gas-phase reaction SnH2(C2H4) → SnH2 + C2H4 | r2SCAN-D4//PBE0-D3(BJ) (remark: not checked against measurements) | bond dissociation energy at 298 K (as an enthalpy): 70.6 kJ mol⁻¹